At the HSE06 hybrid DFT level, In_Si near the a-SiO2/a-InGaZnO4 interface (a-SiO2 side, 0.2 Å from interface 1, site with 4 O nearest neighbors) (remark: one site in one model; this method missed its lab check; includes rebonding) shows a vertical level above valence band of amorphous InGaZnO4 (charge 0 to -1) of 2.86 eV, a relaxation energy after the vertical transition (charge 0 to -1) of 1.74 eV and a mass-weighted displacement ΔQ between the charge states (0/-1) of 5.3 amu^½ Å.